{"compound": "MnPtNi6", "space_group": "#123", "method": "DFT (PBE)", "formation energy per atom [eV atom⁻¹]": -0.1}
{"compound": "Ru4Sn3Si", "space_group": "R3", "method": "PET-MAD-S 1.6 (machine-learned potential)", "lowest zone-center optical phonon frequency (negative if imaginary) [cm-1]": 89.46}
{"compound": "YCd", "space_group": "Pm-3m", "method": "optB88-vdW", "mean magnitude of the group velocity on the Fermi surface [10⁵ m/s]": 2.935}
{"compound": "FePtPdNi", "space_group": "#10", "system": "+1.5% strain applied along the [100] axis", "method": "DFT (PBEsol)", "unit cell dimension a [Å]": 4.577, "b-axis lattice constant [Å]": 2.672, "unit cell dimension c [Å]": 4.529, "mass density [g/cm³]": 13.11, "avg. NN distance r_NN [Å]": 2.629, "minimum distance from Ni to its nearest neighbors [Å]": 2.629}
{"compound": "Na2MnZnSb2", "space_group": "#115", "system": "+3% biaxial strain parallel to (001)", "method": "DFT (PBE)", "largest on-site spin moment [μB]": 3.855, "elastic strain energy [meV/atom]": 7.917, "average in-plane stress (tensile positive) [GPa]": 1.681}
{"compound": "fluorite-type PtAl2", "space_group": "Fm-3m", "system": "-1% biaxial strain in the (001) plane", "method": "MEAM (force field)", "remark": "without LO-TO splitting", "ω_max(Γ) [cm-1]": 384}
{"compound": "CuPt-ordered GaAlAs2", "system": "+2.4% strain applied along the [0001] axis", "method": "PET-OMAD-S (machine-learned potential)", "remark": "without LO-TO splitting", "ω_max(Γ) [cm-1]": 344}
{"compound": "Cd6S5Te", "space_group": "#156", "method": "DFT (PBEsol)", "remark": "without LO-TO splitting", "ω_max(Γ) [cm-1]": 295}
{"compound": "3R-MoSSe", "system": "biaxially strained by -3% in the (0001) plane, cell otherwise fixed", "method": "PBE+D3(BJ)", "elastic strain energy [meV/atom]": 28.43, "average in-plane stress (tensile positive) [GPa]": -8.826}
{"compound": "Mn2SeTe", "space_group": "#115", "method": "DFT (PBEsol)", "remark": "not the ground state", "mean magnitude of the group velocity on the Fermi surface [10⁵ m/s]": 2.323, "largest on-site spin moment [μB]": 4.240}
{"compound": "zinc-blende InN", "system": "+2% strain applied along the [111] axis", "method": "HSEsol", "theoretical direct gap E_g,dir [eV]": 0.256, "expt.": "unstrained InN (zincblende, F-43m): band gap = 0.61 eV (direct)"}
{"compound": "LuIn2AlO6", "space_group": "#146", "method": "DFT-LDA", "remark": "doubtful: it includes the strain energy of another functional's geometry", "formation energy per atom [eV atom⁻¹]": -2.8}
{"compound": "IrCo3GeSi3", "space_group": "#146", "system": "P = 2.5 GPa", "method": "DFT (PBEsol)", "volume per atom [A^3/atom]": 12}
{"compound": "Y2Pd2SiTe", "space_group": "R3m", "method": "DFT-LDA", "volume per atom [A^3/atom]": 22}
{"compound": "Hf2Nb2CrN5", "space_group": "I4/mmm", "system": "+2.4% biaxial strain in the (001) plane", "method": "DFT (PBEsol)", "out-of-plane strain normal to (001) [%]": -1.175}
{"compound": "MoReS3Se", "space_group": "#156", "method": "PBE+D3(BJ)", "volume per atom [A^3/atom]": 18}
{"compound": "ZrAgTeSe", "space_group": "#160", "system": "P = 2 GPa", "method": "DFT (PBEsol)", "density of electronic states g(E) within roughly 0.2 eV on either side of the Fermi level [states/eV per atom]": 0.578, "mean magnitude of the group velocity on the Fermi surface [10⁵ m/s]": 4.098}
{"compound": "willemite-II Si3N4", "system": "+2.4% strain along [111], no Poisson relaxation", "method": "DFT (PBE)", "tension-positive uniaxial stress [GPa]": 12.06}
{"compound": "Hf2TiMoSi4", "space_group": "#47", "system": "P = 12 GPa", "method": "r2SCAN meta-GGA", "distance from molybdenum to the furthest atom in its first coordination sphere [Å]": 2.837, "relative change in volume ΔV/V_0 [%]": -7.288}
{"compound": "BiSbO4", "space_group": "P21/c", "system": "-3% biaxial strain in the (001) plane", "method": "PBE+D3(BJ)", "conduction-band effective mass [m0]": 0.44}
{"compound": "NaCaAsO4", "space_group": "Pnma", "system": "+3% biaxial strain in the (001) plane", "method": "DFT (PBE)", "distance from oxygen to the furthest atom in its first coordination sphere [Å]": 1.733, "out-of-plane strain normal to (001) [%]": -2.084}
{"compound": "TeSi3O8", "space_group": "C2", "method": "DFT (PBE)", "remark": "doubtful", "reciprocal of the direction-averaged inverse hole effective mass [m0]": 3.085}
{"compound": "SnGeSi2O8", "space_group": "Pmmm", "method": "DFT (PBE)", "volume per atom [A^3/atom]": 10}
{"compound": "In2GaSb2As", "space_group": "#44", "method": "MACE-MPA-0 (machine-learned potential)", "K_0 [GPa]": 44}
{"compound": "Ca4In2Mn2O11", "space_group": "P4/mmm", "method": "PET-OMat-S (machine-learned potential)", "remark": "not the ground state", "volume per atom [A^3/atom]": 13}
{"compound": "Sr3Hf2ZrO9", "space_group": "P4/mmm", "system": "-1.5% biaxial strain in the (001) plane", "method": "DFT (PBEsol)", "volume per atom [A^3/atom]": 14}
{"compound": "ZnS", "space_group": "P63/mmc", "method": "PBE+D3(BJ)", "remark": "doubtful: it includes the strain energy of another functional's geometry", "formation energy per atom [eV atom⁻¹]": -0.6, "expt.": "ZnS (phase not stated): formation enthalpy = -206 kJ/mol, or -1.068 eV/atom (298 K)"}
{"compound": "Ba2LaCu3O7", "space_group": "#47", "system": "-3% biaxial strain parallel to (001)", "method": "r2SCAN meta-GGA", "volume per atom [A^3/atom]": 13}
{"compound": "Pd3Ni4Ge4Si", "space_group": "#107", "system": "+1% biaxial strain parallel to (001)", "method": "WC", "volume per atom [A^3/atom]": 14}
{"compound": "SnGeSi10", "space_group": "#8", "system": "+1.2% biaxial strain parallel to (001)", "method": "DFT (PBEsol)", "remark": "doubtful: the gap is so narrow that the bands may be inverted", "conduction-band effective mass [m0]": 0.28}
{"compound": "Ta3VO10", "space_group": "#6", "system": "+1.6% biaxial strain parallel to (001)", "method": "SevenNet-l3i5 (machine-learned potential)", "elastic strain energy [meV/atom]": 5.008, "average in-plane stress (tensile positive) [GPa]": 3.485}
{"compound": "ScAl5N6", "space_group": "C2/m", "method": "mBJ", "reciprocal of the direction-averaged inverse hole effective mass [m0]": 0.615}